DFT results

* CoNiPt [P3_112]: r2SCAN bulk modulus K 229 GPa
* K2Sn2Se3 [I2_13]: r2SCAN bulk modulus K 10 GPa